Simulation summary

compound, space group, case, functional, remark, result, expt.
Ca₈O₉, No. 71, (013) slab, r2SCAN+rVV10, -, surface energy 1.33 J/m², -
K5AgPb3I12, Pm, -, HSEsol, -, density 4.15 g/cm³, -
CaHfO₄Rb₂, No. 13, -, r2SCAN, -, net magnetic moment 0.00 μB per atom, -
BiCa₂O₆Sb, No. 146, -, r2SCAN, -, net magnetic moment 0.00 μB per atom, -
Ba₃Mo₂N₂O₆, No. 166, -, DD-r2SCANH with spin-orbit coupling, -, excess of the least direct gap over the band gap by DD-r2SCANH 0.17 eV, -
CuMg₃₀O₃₂Sr, No. 123, -, r2SCAN+U, -, net magnetic moment 0.00 μB per atom, -
gallium(III) arsenide (GaAs), No. 136, elements: metals, HSE06, -, energy of the cheapest swap of two unlike atoms 2.60 eV, -
NiSbSi₄TeZr₂, No. 99, -, r2SCAN, -, volume 18.8 Å³ per atom, -
Sn₄Te₂Y, No. 164, -, r2SCAN, -, density 5.29 g/cm³; energy above competing phases 61 meV/atom; cohesive energy 3.68 eV/atom; states at Fermi level 0.01 per eV per atom, -
BCLa₂, No. 63, (010) slab, r2SCAN, -, work function 2.27 eV, -
KO₁₂Ta₂Te₂Tl, No. 44, (112) slab, r2SCAN, may be polar, surface energy 1.12 J/m², -
Bi₂₀Cu₁₂KO₂₄Se₁₀Y₂, No. 25, (001) slab, RPBE, -, adsorption energy of O by RPBE 1.33 eV; adsorption energy of CO by RPBE -0.15 eV; adsorption energy of O less that of CO by RPBE 1.48 eV, -
O₁₂Sc₇Y, No. 15, (111̄) slab, r2SCAN, -, surface energy 1.11 J/m², -
AgCd₃₀CmTe₂₄S₈, No. 8, -, r2SCAN+rVV10, -, formation energy -0.58 eV per atom, -
C₉La₄, No. 161, -, r2SCAN, -, shear modulus 43 GPa; Young's modulus 112 GPa, -
Os₃RhTe₈, No. 148, (022̄1) slab, r2SCAN, -, surface energy 1.08 J/m², -
Ga₈Mg₇S₈Se₁₂Sn, No. 156, -, HSE06+D3, -, net magnetic moment 0.00 μB per atom, -
silicon carbide (SiC), No. 55, -, r2SCAN, -, "density-of-states mass of the electrons 0.85 mₑ; density-of-states mass of the holes 1.13 mₑ; electrons' least distance to the next band, among the states near their edge 0.94 eV; electron mass in the lightest direction 0.31 mₑ; electron mass in the heaviest direction 1.02 mₑ; distance from the electrons' edge to the other spin's 0.00 eV", SiC (phase not stated): electron mass = 0.6 m_e
GaAlS2, R3m, -, r2SCAN+rVV10, -, shear modulus 23 GPa; Young's modulus 56 GPa, -
ordered BeSiSb₀.₅As₁.₅, No. 5, -, HSE06, -, calculated least direct gap 1.40 eV; calculated band gap with spin-orbit coupling 1.29 eV, -
Hg₈MgS₁₂Zn₃, No. 42, -, r2SCAN, -, bulk modulus 63 GPa, -
Tc3Co, Pmm2, -, r2SCAN, -, shear modulus 139 GPa; Young's modulus 359 GPa, -
CdPt4S5, I-4m2, -, "the study of doping limits (r2SCAN+rVV10, against HSE06's band edges)", -, p-type doping limit above the valence-band top 0.27 eV; n-type doping limit below the conduction-band bottom 0.79 eV, -
NbBr2, I4/m, -, optB86b-vdW, -, density 4.83 g/cm³; energy above competing phases 129 meV/atom; states at Fermi level 0.42 per eV per atom, -
Te6S3O20, Pm, -, r2SCAN+D4, -, density 4.59 g/cm³; energy above competing phases 32 meV/atom, -
FNaNbO₆TiY, No. 91, (210) slab, r2SCAN, a learned potential puts a cut that couldn't be used 0.18 J/m² lower; the crystal distorts in a learned potential, semilocal electron affinity 3.03 eV; semilocal ionisation energy 6.40 eV, -
Au₆Ba₂Cu₃₂La₁₈Rb, No. 166, -, r2SCAN, -, energy above competing phases 23 meV/atom; states at Fermi level 0.64 per eV per atom, -
Au₂Ta₃Ti₂, No. 139, -, r2SCAN, -, calculated band gap 0.00 eV, -
AlSbTeZn, No. 31, -, r2SCAN+rVV10, -, volume 28.7 Å³ per atom, -
PaTe3, P21/m, -, optB86b-vdW, -, volume 31.7 Å³ per atom, -
BrInPb₂Te₂, No. 63, -, r2SCAN+rVV10, -, formation energy -0.53 eV per atom, -
AsCo₃Ga₂Ta₂W, No. 21, -, r2SCAN, -, formation energy -0.29 eV per atom, -